Q: What does HSE06 give for Tl2HgTe2 in I-42d?
A: The calculated minimum direct band gap is 1.15 eV.

Task: estimate the r²SCAN result for Ba₃Fe₂O₆ in No. 139.
Answer: calculated minimum direct band gap 2.09 eV

Task: estimate the PBE result for KNaCdTe₂ in No. 2.
Answer: calculated minimum direct band gap 1.64 eV

In experiments on ZnIn2S4 (R3m), the band gap is 2.86 eV (300 K, direct, allowed, optical) and the density is 4.42 g/cm³ ((III)a layered polytype).
Q: What does r2SCANh give for rhombohedral zinc thioindate in No. 160?
A: The calculated minimum direct band gap is 1.09 eV, the D_calc is 4.34 g cm⁻³ and the decomposition energy (negative if stable) is 70 meV atom⁻¹.

Q: What does r²SCAN give for TlIF6 in R-3m?
A: The calculated minimum direct band gap is 4.03 eV.

Q: What does r2SCAN+U give for FeClF₂ in No. 20?
A: The calculated minimum direct band gap is 2.28 eV.

Q: What does r2SCAN+rVV10 give for V₂SBrCl in No. 164?
A: The calculated minimum direct band gap is 1.72 eV.

Q: What does PBE give for Rb₃TaSe₄ in No. 114?
A: The calculated minimum direct band gap is 2.19 eV.

Q: What does r²SCAN give for rubidium tetrafluoroaluminate in No. 59?
A: The calculated minimum direct band gap is 8.28 eV.

Task: estimate the r2SCAN+rVV10 result for Sn2SbSe2I3 in Cmcm.
Answer: calculated minimum direct band gap 0.87 eV

Q: What does HSE06 give for SrCa₂PN in No. 62?
A: The calculated minimum direct band gap is 1.82 eV.

Q: What does r2SCAN+U give for KFeMoF₆ in No. 8?
A: The calculated minimum direct band gap is 3.42 eV.

Task: estimate the HSE06 result for Tl₂ZnBr₄ in No. 11.
Answer: calculated minimum direct band gap 4.27 eV

Task: estimate the HSE06 result for LiSrP in No. 187.
Answer: calculated minimum direct band gap 1.77 eV and D_calc 3.11 g cm⁻³

Q: What does HSE06 give for Ar₂LuInF₆ in No. 225?
A: The calculated minimum direct band gap is 7.77 eV.

Q: What does PBE give for PbVO₂F₃ in No. 9?
A: The calculated minimum direct band gap is 2.52 eV.

Task: estimate the HSE06 result for BaPb₂F₆ in No. 99.
Answer: calculated minimum direct band gap 4.94 eV

Task: estimate the HSE06 result for BSF in No. 156.
Answer: calculated minimum direct band gap 5.98 eV

Q: What does r2SCAN+rVV10 give for YbLu₂Te₄ in No. 166?
A: The calculated minimum direct band gap is 0.25 eV.

Q: What does HSE06 give for Sr₃Mo₂O₅I₂ in No. 139?
A: The calculated minimum direct band gap is 2.48 eV.

Task: estimate the HSE06 result for Mg2In2Se5 in C2.
Answer: calculated minimum direct band gap 2.34 eV

Q: What does HSE06 give for K₄CdP₂ in No. 166?
A: The calculated minimum direct band gap is 1.54 eV, the D_calc is 2.15 g cm⁻³ and the decomposition energy (negative if stable) is -72 meV atom⁻¹.

Q: What does HSEsol give for BaCuScSe₃ in No. 11?
A: The calculated minimum direct band gap is 1.18 eV, the D_calc is 5.50 g cm⁻³ and the decomposition energy (negative if stable) is 19 meV atom⁻¹.

Q: What does r2SCAN+rVV10 give for Cs₂Ag₂CrSe₄ in No. 72?
A: The calculated minimum direct band gap is 0.45 eV.